Calculated properties

Formula, Symmetry, Case, Theory, Remark, Result
TaNb2C3, "P4/nmm, tetragonal", "(100) slab, slab thickness = 4.7 Å", DFT (r2SCAN), -, mean NN distance 2.172 Å; distance between the top and bottom atomic planes of the slab 3.178 Å; shortest interatomic distance 2.115 Å
RbLiPbCl6, "P312, trigonal", "Cl_i^{×}, 27 atoms per supercell, pure elements as reference", SevenNet-l3i5 (machine-learned potential), doubtful, formation energy 0.3 eV
MgY3Ir2RhZn2, Amm2, "neutral Zn-on-Rh antisite, 36-atom cell", hybrid DFT (HSE06), -, average DOS within approximately ±0.4 eV of the Fermi level 0.452 states/eV per atom
HfTa2Ge2, "P4/mbm, tetragonal", -, optB88-vdW, doubtful: it includes the strain energy of another functional's geometry, ΔEf -0.3 eV/atom